At the r2SCAN level, substitutional Cu on the Mn site (Cu<sub>Mn</sub>) (site 2 of 3) in TaMn<sub>5</sub>Al<sub>4</sub> [P4/mmm] (1 out of 20) (remark: doubtful: the cells may be in different spin or electronic states, so their differences needn't come from the stated change) shows a cell length c of 14.85 Å and a change in average atomic volume of 2.863 %.
According to PBEsol, lead metastannate [P4mm] (remark: doubtful) has a cell length c of 4.134 Å.
According to HSE06, CsLiAg<sub>2</sub>Br<sub>4</sub> [I222] (remark: doubtful: two programs disagree under PBEsol) has a cell length c of 9.256 Å.
At the HSE06 level, substitutional Te on the Ga site (Te<sub>Ga</sub>) in chalcopyrite silver selenogallate (doped with 25% tellurium) shows a cell length c of 11.83 Å, a mean distance between the dopant and its 4 nearest neighbours of 2.782 Å and a change in average atomic volume of 5.336 %.
At the r2SCAN level, substitutional I on the Te site (I<sub>Te</sub>) (6-fold site) in Rb<sub>2</sub>SnTe<sub>5</sub> [Fmmm] (1 out of 20) shows a cell length c of 16.04 Å, a mean distance between the dopant and its 2 nearest neighbours of 3.346 Å and a change in average atomic volume of 1.485 %.
According to PBEsol, K<sub>3</sub>NaO<sub>2</sub> [P-3m1] (remark: doubtful) has a cell length c of 6.049 Å.
According to PBEsol, substitutional Zn on the Cu site (Zn<sub>Cu</sub>) (next to 7 Al and 7 Cu) in Cu<sub>4</sub>Al<sub>3</sub> [R-3] (doped with 6.25% zinc) has a cell length c of 5.104 Å, a mean distance between the dopant and its 14 nearest neighbours of 2.744 Å and a change in average atomic volume of 1.350 %.
At the r2SCAN level, Cu<sub>2</sub>Au<sub>6</sub>In [Immm] (remark: doubtful: two programs disagree under PBEsol) shows a cell length c of 9.150 Å.
At the r2SCAN level, BaZnAlSi<sub>2</sub> [I-4m2] (remark: doubtful) shows a cell length c of 10.24 Å.
At the r2SCAN level, Sr<sub>7</sub>Bi<sub>3</sub>O<sub>2</sub> [I4/mmm] (remark: doubtful) shows a cell length c of 28.29 Å.
At the r2SCAN level, substitutional Se on the O site (Se<sub>O</sub>) in bismuth cuprate [P4/ncc] (1 out of 16) (remark: not the ground state) shows a cell length c of 5.959 Å, a mean distance between the dopant and the closest atom of 2.339 Å and a change in average atomic volume of 5.601 %.
According to r2SCAN, substitutional Ag on the Nb site (Ag<sub>Nb</sub>) (site 3 of 3) in BaNb<sub>7</sub>O<sub>9</sub> [P4/mmm] (doped with 14.3% silver) has a cell length c of 12.79 Å, a mean distance between the dopant and its 4 nearest neighbours of 2.257 Å and a change in average atomic volume of 1.266 %.